Simulation summary

1. MoWCSi [P3m1, #156]: GGA-PBEsol ρ × λ (directional average) 15.43 10⁻¹⁶ Ω m², in-plane ρ0 × λ (⊥ c) 19.02 10⁻¹⁶ Ω m², ρ × λ parallel to the c axis 11.20 10⁻¹⁶ Ω m², Hill-averaged Poisson ratio 0.247, longitudinal wave speed cL in a polycrystal 6.961 km/s, polycrystalline transverse sound velocity 4.037 km/s
2. CuAu-type IrNb: optB86b-vdW ρ × λ (directional average) 5.815 10⁻¹⁶ Ω m², in-plane ρ0 × λ (⊥ c) 5.666 10⁻¹⁶ Ω m², ρ × λ parallel to the c axis 6.135 10⁻¹⁶ Ω m², Hill-averaged Poisson ratio 0.316, longitudinal wave speed cL in a polycrystal 5.330 km/s, polycrystalline transverse sound velocity 2.762 km/s
3. TaHfC₂ [P4/mmm, #123]: GGA-PBEsol ρ × λ (directional average) 9.646 10⁻¹⁶ Ω m², in-plane ρ0 × λ (⊥ c) 10.11 10⁻¹⁶ Ω m², ρ × λ parallel to the c axis 8.832 10⁻¹⁶ Ω m², Hill-averaged Poisson ratio 0.200, longitudinal wave speed cL in a polycrystal 6.551 km/s, polycrystalline transverse sound velocity 4.011 km/s
4. TiTaRu2 [P4/mmm]: GGA-PBEsol ρ × λ (directional average) 9.406 10⁻¹⁶ Ω m², in-plane ρ0 × λ (⊥ c) 10.60 10⁻¹⁶ Ω m², ρ × λ parallel to the c axis 7.683 10⁻¹⁶ Ω m², Hill-averaged Poisson ratio 0.346, longitudinal wave speed cL in a polycrystal 5.499 km/s, polycrystalline transverse sound velocity 2.665 km/s
5. ordered Ta₀.₅Nb₀.₅W [P4/mmm, #123]: GGA-PBEsol ρ × λ (directional average) 6.726 10⁻¹⁶ Ω m², in-plane ρ0 × λ (⊥ c) 6.770 10⁻¹⁶ Ω m², ρ × λ parallel to the c axis 6.641 10⁻¹⁶ Ω m², Hill-averaged Poisson ratio 0.353, longitudinal wave speed cL in a polycrystal 4.782 km/s, polycrystalline transverse sound velocity 2.280 km/s
6. SrSi2 [P-3m1]: WC ρ × λ (directional average) 32.27 10⁻¹⁶ Ω m², in-plane ρ0 × λ (⊥ c) 28.14 10⁻¹⁶ Ω m², ρ × λ parallel to the c axis 45.70 10⁻¹⁶ Ω m², Hill-averaged Poisson ratio 0.248, longitudinal wave speed cL in a polycrystal 5.500 km/s, polycrystalline transverse sound velocity 3.184 km/s
7. Al₂RhNi [P4/mmm, #123]: r²SCAN ρ × λ (directional average) 11.15 10⁻¹⁶ Ω m², in-plane ρ0 × λ (⊥ c) 11.59 10⁻¹⁶ Ω m², ρ × λ parallel to the c axis 10.38 10⁻¹⁶ Ω m², Hill-averaged Poisson ratio 0.298, longitudinal wave speed cL in a polycrystal 6.629 km/s, polycrystalline transverse sound velocity 3.557 km/s
8. AlNiRuTi [P4mm, #99]: GGA-PBEsol ρ × λ (directional average) 17.12 10⁻¹⁶ Ω m², in-plane ρ0 × λ (⊥ c) 12.07 10⁻¹⁶ Ω m², ρ × λ parallel to the c axis 105.0 10⁻¹⁶ Ω m², Hill-averaged Poisson ratio 0.290, longitudinal wave speed cL in a polycrystal 6.663 km/s, polycrystalline transverse sound velocity 3.622 km/s
9. TiTaAl2 [I4/mmm]: GGA-PBEsol ρ × λ (directional average) 10.39 10⁻¹⁶ Ω m², in-plane ρ0 × λ (⊥ c) 10.54 10⁻¹⁶ Ω m², ρ × λ parallel to the c axis 10.12 10⁻¹⁶ Ω m², Hill-averaged Poisson ratio 0.282
10. HfWSi [P3m1]: r²SCAN ρ × λ (directional average) 22.17 10⁻¹⁶ Ω m², in-plane ρ0 × λ (⊥ c) 17.79 10⁻¹⁶ Ω m², ρ × λ parallel to the c axis 43.75 10⁻¹⁶ Ω m², Hill-averaged Poisson ratio 0.403, longitudinal wave speed cL in a polycrystal 4.118 km/s, polycrystalline transverse sound velocity 1.661 km/s
11. TaRuRhCu [P4mm]: GGA-PBEsol ρ × λ (directional average) 15.20 10⁻¹⁶ Ω m², in-plane ρ0 × λ (⊥ c) 12.97 10⁻¹⁶ Ω m², ρ × λ parallel to the c axis 23.16 10⁻¹⁶ Ω m², Hill-averaged Poisson ratio 0.328, longitudinal wave speed cL in a polycrystal 5.384 km/s, polycrystalline transverse sound velocity 2.725 km/s
12. MoWC [R3m, #160]: r²SCAN ρ × λ (directional average) 8.508 10⁻¹⁶ Ω m², in-plane ρ0 × λ (⊥ c) 7.538 10⁻¹⁶ Ω m², ρ × λ parallel to the c axis 11.46 10⁻¹⁶ Ω m², Hill-averaged Poisson ratio 0.310, longitudinal wave speed cL in a polycrystal 6.183 km/s, polycrystalline transverse sound velocity 3.244 km/s
13. InCu₂Au [P3̄m1, #164]: GGA-PBEsol ρ × λ (directional average) 8.821 10⁻¹⁶ Ω m², in-plane ρ0 × λ (⊥ c) 7.935 10⁻¹⁶ Ω m², ρ × λ parallel to the c axis 11.36 10⁻¹⁶ Ω m², Hill-averaged Poisson ratio 0.412, longitudinal wave speed cL in a polycrystal 3.541 km/s, polycrystalline transverse sound velocity 1.373 km/s
14. AlB2-type tantalum diboride [P6/mmm, #191]: GGA-PBEsol ρ × λ (directional average) 5.820 10⁻¹⁶ Ω m², in-plane ρ0 × λ (⊥ c) 5.874 10⁻¹⁶ Ω m², ρ × λ parallel to the c axis 5.715 10⁻¹⁶ Ω m², Hill-averaged Poisson ratio 0.227, longitudinal wave speed cL in a polycrystal 6.965 km/s, polycrystalline transverse sound velocity 4.141 km/s
15. AlWC₂ [P3m1, #156]: GGA-PBEsol ρ × λ (directional average) 15.01 10⁻¹⁶ Ω m², in-plane ρ0 × λ (⊥ c) 16.78 10⁻¹⁶ Ω m², ρ × λ parallel to the c axis 12.40 10⁻¹⁶ Ω m², Hill-averaged Poisson ratio 0.348, longitudinal wave speed cL in a polycrystal 5.953 km/s, polycrystalline transverse sound velocity 2.873 km/s
16. ZrHfC [R3m, #160]: GGA-PBEsol ρ × λ (directional average) 14.58 10⁻¹⁶ Ω m², in-plane ρ0 × λ (⊥ c) 12.90 10⁻¹⁶ Ω m², ρ × λ parallel to the c axis 19.73 10⁻¹⁶ Ω m², Hill-averaged Poisson ratio 0.266, longitudinal wave speed cL in a polycrystal 5.001 km/s, polycrystalline transverse sound velocity 2.824 km/s
17. ZrHfCO [P4/mmm, #123]: GGA-PBEsol ρ × λ (directional average) 8.398 10⁻¹⁶ Ω m², in-plane ρ0 × λ (⊥ c) 8.722 10⁻¹⁶ Ω m², ρ × λ parallel to the c axis 7.817 10⁻¹⁶ Ω m², Hill-averaged Poisson ratio 0.267, longitudinal wave speed cL in a polycrystal 6.396 km/s, polycrystalline transverse sound velocity 3.607 km/s
18. niobium arsenide [P6₃/mmc, #194]: GGA-PBEsol ρ × λ (directional average) 25.61 10⁻¹⁶ Ω m², in-plane ρ0 × λ (⊥ c) 26.21 10⁻¹⁶ Ω m², ρ × λ parallel to the c axis 24.49 10⁻¹⁶ Ω m², Hill-averaged Poisson ratio 0.326, longitudinal wave speed cL in a polycrystal 5.558 km/s, polycrystalline transverse sound velocity 2.827 km/s
19. SiTaC₂ [R3̄m, #166]: GGA-PBEsol ρ × λ (directional average) 10.57 10⁻¹⁶ Ω m², in-plane ρ0 × λ (⊥ c) 11.74 10⁻¹⁶ Ω m², ρ × λ parallel to the c axis 8.812 10⁻¹⁶ Ω m², Hill-averaged Poisson ratio 0.241, longitudinal wave speed cL in a polycrystal 7.335 km/s, polycrystalline transverse sound velocity 4.287 km/s
20. Pt2CuAl [P3m1]: r²SCAN ρ × λ (directional average) 12.68 10⁻¹⁶ Ω m², in-plane ρ0 × λ (⊥ c) 9.634 10⁻¹⁶ Ω m², ρ × λ parallel to the c axis 34.42 10⁻¹⁶ Ω m², Hill-averaged Poisson ratio 0.335, longitudinal wave speed cL in a polycrystal 4.572 km/s, polycrystalline transverse sound velocity 2.275 km/s
21. AlCo₂Nb [P4/mmm, #123]: GGA-PBEsol ρ × λ (directional average) 8.118 10⁻¹⁶ Ω m², in-plane ρ0 × λ (⊥ c) 8.068 10⁻¹⁶ Ω m², ρ × λ parallel to the c axis 8.219 10⁻¹⁶ Ω m², Hill-averaged Poisson ratio 0.294, longitudinal wave speed cL in a polycrystal 6.582 km/s, polycrystalline transverse sound velocity 3.556 km/s
22. AlMo₂Nb [P4/mmm, #123]: GGA-PBEsol ρ × λ (directional average) 9.683 10⁻¹⁶ Ω m², in-plane ρ0 × λ (⊥ c) 16.39 10⁻¹⁶ Ω m², ρ × λ parallel to the c axis 5.324 10⁻¹⁶ Ω m², Hill-averaged Poisson ratio 0.330, longitudinal wave speed cL in a polycrystal 6.128 km/s, polycrystalline transverse sound velocity 3.089 km/s
23. CuPtIrRu [P3m1, #156]: r²SCAN ρ × λ (directional average) 6.221 10⁻¹⁶ Ω m², in-plane ρ0 × λ (⊥ c) 5.263 10⁻¹⁶ Ω m², ρ × λ parallel to the c axis 9.780 10⁻¹⁶ Ω m², Hill-averaged Poisson ratio 0.330, longitudinal wave speed cL in a polycrystal 4.941 km/s, polycrystalline transverse sound velocity 2.490 km/s
24. NbVCP [R3m, #160]: GGA-PBEsol ρ × λ (directional average) 10.61 10⁻¹⁶ Ω m², in-plane ρ0 × λ (⊥ c) 9.324 10⁻¹⁶ Ω m², ρ × λ parallel to the c axis 14.64 10⁻¹⁶ Ω m², Hill-averaged Poisson ratio 0.287, longitudinal wave speed cL in a polycrystal 7.719 km/s, polycrystalline transverse sound velocity 4.219 km/s
25. Al₂RhTi [P3m1, #156]: r²SCAN ρ × λ (directional average) 10.04 10⁻¹⁶ Ω m², in-plane ρ0 × λ (⊥ c) 8.862 10⁻¹⁶ Ω m², ρ × λ parallel to the c axis 13.65 10⁻¹⁶ Ω m², Hill-averaged Poisson ratio 0.292, longitudinal wave speed cL in a polycrystal 6.138 km/s, polycrystalline transverse sound velocity 3.325 km/s
26. MgCu2 [P6/mmm], on the lattice of LaCu2: r²SCAN ρ × λ (directional average) 10.03 10⁻¹⁶ Ω m², in-plane ρ0 × λ (⊥ c) 8.812 10⁻¹⁶ Ω m², ρ × λ parallel to the c axis 13.84 10⁻¹⁶ Ω m², Hill-averaged Poisson ratio 0.242, longitudinal wave speed cL in a polycrystal 2.214 km/s, polycrystalline transverse sound velocity 1.292 km/s
27. Lu [P63/mmc]: GGA-PBEsol ρ × λ (directional average) 9.466 10⁻¹⁶ Ω m², in-plane ρ0 × λ (⊥ c) 13.56 10⁻¹⁶ Ω m², ρ × λ parallel to the c axis 5.902 10⁻¹⁶ Ω m², Hill-averaged Poisson ratio 0.212, longitudinal wave speed cL in a polycrystal 3.040 km/s, polycrystalline transverse sound velocity 1.838 km/s; vs expt.: Poisson's ratio = 0.261 (hcp, 300 K), longitudinal speed of sound = 2.765 km/s (293 K), transverse speed of sound = 1.574 km/s (293 K)
28. PtRhCu₂ [P4mm, #99]: r²SCAN ρ × λ (directional average) 7.269 10⁻¹⁶ Ω m², in-plane ρ0 × λ (⊥ c) 6.135 10⁻¹⁶ Ω m², ρ × λ parallel to the c axis 11.53 10⁻¹⁶ Ω m², Hill-averaged Poisson ratio 0.337, longitudinal wave speed cL in a polycrystal 4.817 km/s, polycrystalline transverse sound velocity 2.388 km/s
29. TaTiGe₂ [P4mm, #99]: GGA-PBEsol ρ × λ (directional average) 9.926 10⁻¹⁶ Ω m², in-plane ρ0 × λ (⊥ c) 8.229 10⁻¹⁶ Ω m², ρ × λ parallel to the c axis 16.89 10⁻¹⁶ Ω m², Hill-averaged Poisson ratio 0.262, longitudinal wave speed cL in a polycrystal 5.199 km/s, polycrystalline transverse sound velocity 2.953 km/s
30. HfWN [P3m1]: GGA-PBEsol ρ × λ (directional average) 13.13 10⁻¹⁶ Ω m², in-plane ρ0 × λ (⊥ c) 13.50 10⁻¹⁶ Ω m², ρ × λ parallel to the c axis 12.46 10⁻¹⁶ Ω m², Hill-averaged Poisson ratio 0.276, longitudinal wave speed cL in a polycrystal 5.359 km/s, polycrystalline transverse sound velocity 2.979 km/s
31. ordered Ti₀.₅Hf₀.₅C [P4/mmm, #123]: GGA-PBEsol ρ × λ (directional average) 24.79 10⁻¹⁶ Ω m², in-plane ρ0 × λ (⊥ c) 25.31 10⁻¹⁶ Ω m², ρ × λ parallel to the c axis 23.82 10⁻¹⁶ Ω m², Hill-averaged Poisson ratio 0.205, longitudinal wave speed cL in a polycrystal 7.309 km/s, polycrystalline transverse sound velocity 4.454 km/s
32. AlMo₂Ti [P4/mmm, #123]: GGA-PBEsol ρ × λ (directional average) 10.21 10⁻¹⁶ Ω m², in-plane ρ0 × λ (⊥ c) 18.07 10⁻¹⁶ Ω m², ρ × λ parallel to the c axis 5.463 10⁻¹⁶ Ω m², Hill-averaged Poisson ratio 0.303, longitudinal wave speed cL in a polycrystal 6.138 km/s, polycrystalline transverse sound velocity 3.265 km/s